DFT results

When an N vacancy near the interface of Si3N4 on the polar faces of Al0.25Ga0.75N (1.2 Å into the amorphous Si3N4 from interface 1, the metal face, (0001), of Al0.25Ga0.75N against Si3N4, at a site bonded to 1 Ga + 2 Si) is calculated with TASK (remark: one site in one model; the glass itself may hold the carrier; the same calculation in HSE06 missed its lab check), the (0/-1) charge transition level above the VBM of Al0.25Ga0.75N is 2.73 eV.
We ran TASK on oxygen vacancy near the Al2O3/Al0.25Ga0.75N(0001) interface (1.1 Å into amorphous Al2O3 from interface 1, Ga face (0001) of Al0.25Ga0.75N against Al2O3, site bonded to 2 Al + 1 Ga) (remark: one site in one model; a lower structure may be missing; the same calculation in HSE06 missed its lab check) and found that its (+2/0) charge transition level above the VBM of Al0.25Ga0.75N is 2.07 eV.